Si-centred dangling bond with mixed Si₂Ge back-bonding in HfO$_{2}$/SiO$_{2}$/Si$_{0.75}$Ge$_{0.25}$(001) strained to Si, 0.4 Å into the Si0.75Ge0.25 from interface 1, the upper (001) face of Si0.75Ge0.25 against SiO2, total charge 0, reaction: Si• + HCl → Si-Cl + H / LC-ωPBE (remark: one path at one site in one model; the released atom ends up bonded, not free; an end point may not be fully relaxed; not checked against measurements) / initial-state energy relative to the isolated neutral dangling bond and gas-phase HCl -0.42 eV / transition-state energy relative to the isolated neutral dangling bond and gas-phase HCl 1.24 eV
a Ge dangling bond (backed by two Si and one Ge) near the interface of SiO2 on relaxed Si0.75Ge0.25(001), 0.9 Å into the Si0.75Ge0.25 from interface 1, total charge 0, reaction: Ge• + HCl → Ge-Cl + H / RPBE (remark: one path at one site in one model; the released atom ends up bonded, not free; an end point may not be fully relaxed; the path dips below its start; not checked against measurements) / initial-state energy relative to the isolated neutral dangling bond and gas-phase HCl 1.56 eV